DFT results

rev-vdW-DF2 predicts that surface decomposition of SiH2F2* to SiHF2* + H* on the Si termination of NiSi2(111) (remark: not checked against measurements) has a ΔE of reaction with adsorbates at infinite separation of -0.63 eV. RPBE//r2SCAN+rVV10 predicts that the reaction O-Mo(NMe2)3* → O-Mo(NMe2)(NMeCH2)* + HNMe2 (hydrogen transfer between ligands; following O-H* + Mo(NMe2)4 → O-Mo(NMe2)3* + HNMe2; the grafted Mo is bonded to one O of the surface) on α-cristobalite SiO2(101) with 4.9 single Si-OH groups per nm² (in-plane supercell area 1.63 nm²) (remark: not checked against measurements) has a ΔE_rxn (separated products) of 0.84 eV, a reaction energy to the adsorbed products, before desorption of 1.10 eV and an E_des of the gaseous product of -0.26 eV. r2SCAN+rVV10//rev-vdW-DF2 gives the reaction Al(CH3)2BrCl* + TiBr3* → Ti(CH3)Br3* + Al(CH3)BrCl* on the Al-terminated Al3Ti(110) surface (remark: this method puts whole depositions too far uphill; may include the slab's own magnetism; the program warned about an electronic state) a ΔE of reaction with adsorbates at infinite separation of -0.59 eV. r2SCAN+rVV10//rev-vdW-DF2 gives the reaction Ru(C6H6)(chd)* → Ru(cyclo[CCHCHCHCHCH])(chd)* + H* on Ru(10-11) (chd: 1,3-cyclohexadiene) (remark: this method puts whole depositions too far uphill) a ΔE of reaction with adsorbates at infinite separation of -3.43 eV. optB88-vdW//rev-vdW-DF2 gives OSiO(a) → SiO(a) + O(a) on the Al-terminated (001) face of θ-CuAl2 (remark: not checked against measurements; the surface itself rearranges) a ΔE of reaction with adsorbates at infinite separation of -0.08 eV. rev-vdW-DF2 gives the bond scission of adsorbed CH2C(O)O that gives CHC(O)O* and H* on molybdenum (321) (remark: not checked against measurements) a ΔE of reaction with adsorbates at infinite separation of -0.43 eV. rev-vdW-DF2//r2SCAN+rVV10 gives the etch step (*N)2SiF2 + H2O(g) → (*N)SiF2(OH) + *NH (H2O breaking the Si-N back bond; once the site has reacted with 1 HF; the site also has a dative bond to *NH) on amorphous Si3N4 surface terminated with 4.3 NH2 and 4.3 NH per nm² (at the Si that starts bonded to F at 1.64, F at 1.68, N at 1.86, N at 1.96 and N at 1.97 Å, whose 1.96 Å bond breaks, 1.16 nm² cell) (remark: not checked against measurements; its edge-sharing tetrahedra may be unusually reactive; one patch of a glass that a learned potential made; one site of one small amorphous model; other bonds change too; the surface is metastable, as it has a lower form) a product energy relative to the separated reactants of -1.09 eV. optB88-vdW//rev-vdW-DF2 predicts that the reaction HI* + F* → HF* + I* on Rh(111) (remark: not checked against measurements) has a ΔE of reaction with adsorbates at infinite separation of -1.73 eV. r2SCAN+rVV10//rev-vdW-DF2 predicts that the reaction CH3N* → CH2N* + H* on Ni/Si-terminated NiSi(111) (remark: not checked against measurements) has a ΔE of reaction with adsorbates at infinite separation of -0.33 eV. optB88-vdW//r2SCAN+rVV10 gives the reaction RuCp2 → Ru(C5H5)* + C5H5* (RuCp2 = bis(cyclopentadienyl)ruthenium) on w-CoO(0001) with a bridging OH density of 5.7 × 10¹⁴ cm⁻² (Co native oxide model) (in-plane cell area 1.40 nm²) (remark: not checked against measurements; this method nearly closes the oxide's gap) a reaction energy to the adsorbed products, relative to the separated reactants of 0.34 eV. optB88-vdW//rev-vdW-DF2 gives ligand dissociation (Al(N(CH3)2)3I* → Al(N(CH3)2)2I* + N(CH3)2*) on the Al/Sc termination of Al3Sc(111) (remark: this method puts whole depositions too far uphill) a ΔE of reaction with adsorbates at infinite separation of -0.06 eV. rev-vdW-DF2 gives the reaction Ir(acac)2* + H* → Ir(acac)* + Hacac* on Al/Ir-terminated IrAl(110) (Hacac: acetylacetone (enol), acac: acetylacetonate) (remark: this method puts whole depositions too far uphill) a ΔE of reaction with adsorbates at infinite separation of 0.22 eV. rev-vdW-DF2 predicts that the reaction Ti(CH3)CpCl2* + H* → TiCpCl2* + CH4* on Al-terminated γ-TiAl(110) (remark: this method puts whole depositions too far uphill) has a ΔE of reaction with adsorbates at infinite separation of -0.69 eV. rev-vdW-DF2 predicts that Si2H6* + Br* → SiH3SiH2* + HBr* on the Si-terminated TiSi(210) surface (b < c < a) (remark: not checked against measurements; an adsorbate has partly split) has a ΔE of reaction with adsorbates at infinite separation of 0.96 eV. r2SCAN+rVV10//rev-vdW-DF2 predicts that the reaction CH2CHCC* → CHCHCC* + H* on Al/Co-terminated CoAl(110) (remark: not checked against measurements; the slab's lower magnetic state isn't used) has a ΔE of reaction with adsorbates at infinite separation of -0.43 eV. r2SCAN+rVV10//rev-vdW-DF2 predicts that the reaction CH3C(O)CHC(O)CHO* → CH3C(O)CHC(O)CO* + H* on Cu(111) (remark: not checked against measurements) has a ΔE of reaction with adsorbates at infinite separation of 0.54 eV. rev-vdW-DF2 predicts that the reaction NO* → N* + O* on Al-terminated RuAl(100) (remark: not checked against measurements) has a ΔE of reaction with adsorbates at infinite separation of -1.79 eV. optB88-vdW//rev-vdW-DF2 gives the Langmuir–Hinshelwood step NH* + O* → OH* + N* on Si-terminated Mo5Si3(110) (remark: not checked against measurements) a ΔE of reaction with adsorbates at infinite separation of 0.94 eV. r2SCAN+rVV10//rev-vdW-DF2 gives the elementary step CHCHCHCHCH* → CHCHCCHCH* + H* on the Si-terminated (011) surface of PtSi (axes b < a < c) (remark: not checked against measurements) a ΔE of reaction with adsorbates at infinite separation of -0.16 eV. rev-vdW-DF2//r2SCAN+rVV10 gives the reaction SiH2Cl* → SiH2* + Cl* (decomposition of an adsorbed fragment; the group's Cl moves to a surface Si atom that is three or more bonds from its site, and its Si atom bonds to a surface Si atom that is two bonds from its site) at the two atoms of one dimer (Si-SiH2Cl and Ge-Cl) on otherwise unpassivated Si(001)-(2×1) (in-plane supercell area 2.36 nm²) (remark: not checked against measurements; a state with two lone dangling bonds may have a lower, spin-polarized form) a reaction energy, E(products) − E(reactants) of -0.34 eV. optB88-vdW//rev-vdW-DF2 gives the reaction Ru(dmbd)(CO)2* → Ru(dmbd)(CO)* + CO* on Ru/Si-terminated CsCl-type RuSi(110) (dmbd: 2,3-dimethylbutadiene) (remark: this method puts whole depositions too far uphill) a ΔE of reaction with adsorbates at infinite separation of -0.48 eV. RPBE//r2SCAN+rVV10 gives the reaction C2H5O* + H2O → EtOH + OH* at a full inhibitor layer of ethanol (bound by EtOH → C2H5O* + ½ H2; 6.7 per nm²) on bare (110) face of tungsten (in-plane cell area 1.48 nm²) (remark: r2SCAN+rVV10 missed its lab check on layers' densities and losses; the gaseous product is hardly bound there) a reaction energy to the adsorbed products, relative to the separated reactants of 0.21 eV. rev-vdW-DF2//r2SCAN+rVV10 gives the reaction SiH3CH3(g) → SiH2CH3* + H* (dissociative adsorption) at two neighbouring rebonded atoms at a step's foot (bare Si and bare Si) on clean Si(001)-(2×1) with rebonded SB steps (in-plane supercell area 4.73 nm²) (remark: not checked against measurements; a structure isn't fully relaxed; its electronic state is in doubt; the steps were kept buckled, though a level form with spins is lower in some methods) a reaction energy from separated reactants to product of -2.21 eV. RPBE//rev-vdW-DF2 predicts that the reaction CH3NH* → CH3* + NH* on N-terminated ε-TaN(10-11) (remark: not checked against measurements) has a ΔE of reaction with adsorbates at infinite separation of -0.94 eV.